Formula  System  Method  Remark  Surface-normal component of the infrared intensity per cell [km/mol]
α-cristobalite SiO2(101) with 4.9 single silanols per nm²  band of the O-H stretch of OH bonded to Hf (mixed with the O-H stretch of OH bonded to Hf and In; one mode per cell) at the reacting site after the step Hf-O-H* + InMe3 → Hf-O-InMe2* + CH4 (earlier: HfCl4 binds at O-H and loses Cl as HCl, then H2O replaces the grafted group's Cl with OH, releasing HCl (three times)), 1.6 nm² cell  r2SCAN+rVV10  not checked against measurements; the product may have lower forms  27